First-principles data

Formula, Theory, Remark, Specific resistance [fΩ m²], Mean electron reflection probability [%], Landauer conductance per area [×10¹⁵ S/m²]
(31-41) twin–matrix interface in TaN (structure type WC), PBEsol + Landauer transport, "the same calculation in r2SCAN missed its lab check on pure metals' clean boundaries; sensitive to the cell, as the crystal has few channels", 40.6, 64.5, 0.01590